Computed values

Within rev-vdW-DF2, Ta(HI)(NH)I adsorbed on N-terminated ε-TaN(10-11) is found to have a Ta-N bond length within the adsorbate of 2.01 Å and a N-H bond length within the adsorbate of 1.03 Å.